Computed values

isolated Mo adatom on Cu(111) with 25% Al in the top layer
functional: r2SCAN+rVV10
remark: the added element's arrangement is assumed
nearest Cu neighbor distance in the transition-state geometry of the most favorable hop: 2.46 Å
perpendicular height at the transition state for the most favourable hop, referenced to the clean surface's highest atom: 1.97 Å
QTAIM (Bader) charge at the saddle point of the lowest-barrier hop: 0.16 e
magnitude of the Hirshfeld atomic spin population N↑ − N↓ of the adatom at the easiest hop's saddle point: 4.07 μB